1. a bilayer of α-In2Se3-type In2Te3 (fourfold side down) on α-In2Se3-type In2Te3 (fourfold side up) in AcBbA CbBaC stacking, sites lettered from the bottom, anions in capitals: rev-vdW-DF2 with spin-orbit coupling (remark: not checked against measurements) calculated band gap 0.26 eV
2. Hf0.5Zr0.5O2 (polar orthorhombic, No. 29) doped with La and P on 3.12% and 3.12% of the cation sites respectively, zero stress, single Hf15Zr15LaPO64 SQS cell, homogeneous polarization switching with polar and spacer layers interchanged: HSE06 on r²SCAN+rVV10 geometries calculated band gap (at the transition state) 5.55 eV